We ran r2SCAN on monoclinic Hf₄In₅Al₂ [P2/m] and found that its CIELAB lightness L* is 79, its redness (a*) is 0.00, its CIELAB b* is 2 and its C* value in CIELAB color space is 2. When monoclinic Ba₂MgPd₂ [C2/m] is calculated with r2SCAN, the CIELAB lightness L* is 73, the redness (a*) is 0.00, the CIELAB b* is 4 and the C* value in CIELAB color space is 4. We ran r2SCAN on orthorhombic Zr₃Cu₄Zn₄ [Immm] and found that its CIELAB lightness L* is 81, its redness (a*) is 2, its CIELAB b* is 7 and its C* value in CIELAB color space is 7. We ran r2SCAN on tetragonal Y₂Ni₂B₂CN [P4mm] and found that its CIELAB lightness L* is 71, its redness (a*) is 1, its CIELAB b* is 0.00 and its C* value in CIELAB color space is 1. We ran r2SCAN on cubic YIrPdIn [F4̄3m] and found that its CIELAB lightness L* is 72, its redness (a*) is 6, its CIELAB b* is 1 and its C* value in CIELAB color space is 6. We ran r2SCAN on NiTi3S6 [R-3] and found that its CIELAB lightness L* is 66, its redness (a*) is 0.00, its CIELAB b* is 3 and its C* value in CIELAB color space is 3. When tetragonal Sc₂ZrPt₂ [P4/mbm] is calculated with r2SCAN, the CIELAB lightness L* is 80, the redness (a*) is -2, the CIELAB b* is 11 and the C* value in CIELAB color space is 11. When SrPt2Zn5 [Immm] is calculated with r2SCAN, the CIELAB lightness L* is 87, the redness (a*) is -2, the CIELAB b* is 4 and the C* value in CIELAB color space is 5.